[r²SCAN+SOC] AgBSe2 (C2/m) (remark: doubtful: it includes the strain energy of another functional's geometry): formation energy = -0.12 eV per atom
[vdW-DF-cx] orthorhombic tungsten indium oxide (WInO4) (Cmmm): minimum optical phonon frequency ω_min at the Γ point (imaginary modes negative) = 71.39 1/cm
[HSE06] rhombohedral indium gallium phosphide (InGa6P7) (R3m): computed bandgap = 1.97 eV
[r²SCAN] ScZr2 (I4/mmm): cell volume per atom = 23.6 Å³ per atom
[r²SCAN] tetragonal Ga4SnSb2S (I-42m), keeping the Ga4SnSb2Se lattice: average nearest-neighbor distance ⟨d_NN⟩ = 2.574 Å, mean S-site bond distance (CN = 4) = 2.520 Å
[MACE-MPA-0 (machine-learned potential)] rhombohedral In2CO (R-3m): minimum optical phonon frequency ω_min at the Γ point (imaginary modes negative) = 36.34 1/cm
[r²SCAN] orthorhombic Mg2CdZnSe2S2 (Amm2): calculated density = 3.845 g/cm³, average nearest-neighbor distance ⟨d_NN⟩ = 2.449 Å, cell length a = 4.085 Å, length of lattice vector b = 8.226 Å, length of lattice vector c = 11.53 Å, average distance d_avg from Se to the 4 nearest atoms = 2.548 Å
[HSE06] tetragonal cadmium scandium germanide (Cd2ScGe) (P4/mmm): computed bandgap = 0.00 eV
[GGA-PBEsol] monoclinic barium strontium platinum iodide (BaSr3Pt2I2) (Pm): cell volume per atom = 32.2 Å³ per atom
[mBEEF] Ca2IrInN (P4/mmm): computed bandgap = 0.00 eV
[HSE06+D3] Na2HfI6 (R-3): cell volume per atom = 39.2 Å³ per atom
[GGA-PBEsol] rhombohedral lithium mercury nitride (Li4HgN2) (R-3m): static dielectric constant ε_0 = 11.0
[mBJ] monoclinic Na2SiGeH6 (Pm): computed bandgap = 3.30 eV
[GGA-PBEsol] tetragonal Au3In intermetallic (I4/mmm): ρλ figure of merit for basal-plane transport = 9.662 10⁻¹⁶ Ω m², ρλ figure of merit for c-axis transport = 12.70 10⁻¹⁶ Ω m²
[GGA-PBEsol] tetragonal calcium rhodium silicide (CaRhSi3) (I4mm), keeping the CaRhGe3 lattice: electron-phonon resistivity at 300 K = 38.9 μΩ·cm
[GGA-PBEsol] kesterite Cu2ZnGeS4: formation energy = -0.50 eV per atom
[rVV10] hexagonal GeSe2 (P63mc) (remark: doubtful: it relaxed to a cell whose proportions differ from the given one's by over 8%; without LO-TO splitting): top zone-centre optical mode = 248 1/cm
[GGA-PBEsol] trigonal indium gallium aluminum arsenide (In2GaAl3As6) (P3m1): minimum optical phonon frequency ω_min at the Γ point (imaginary modes negative) = 32.26 1/cm, average lattice thermal conductivity at 300 K = 15.17 W/(m·K), κ_ph(300 K) perpendicular to the c axis = 18.80 W/(m·K), isotropic average of the lattice thermal conductivity tensor at 300 K in the absence of isotopic disorder = 15.20 W/(m·K)
[r²SCAN] orthorhombic Cu3PS4 (Pmn21), (001)-plane biaxial strain: +1.6%: strain energy = 4.619 meV per atom, average in-plane normal stress (+ tensile, − compressive) = 2.633 GPa
[HSE06] monoclinic cesium zinc arsenide (CsZnAs) (C2/m), pressure: 1 GPa: computed min. direct gap = 1.822 eV
[PET-OMat-S (machine-learned potential)] Sr2IrPtIn4 (Amm2): Voigt–Reuss–Hill shear modulus = 22.88 GPa, E_VRH = 59.65 GPa, Poisson's ratio ν_H in the Hill approximation = 0.303, v_L (polycrystal) = 3.094 km/s, polycrystalline shear wave velocity = 1.643 km/s, Debye temperature from elastic constants = 186.9 K
[HISS+SOC] HfZrSnSe6 (R3): computed min. direct gap = 1.473 eV
[GGA-PBEsol] rhombohedral CdCN2 (R-3m), shear strain of +4.5% between the [0001] and [11-20] directions (remark: without LO-TO splitting): top zone-centre optical mode = 2050 1/cm
[HSEsol] monoclinic Li3TaSe3S (Cm): computed bandgap = 3.10 eV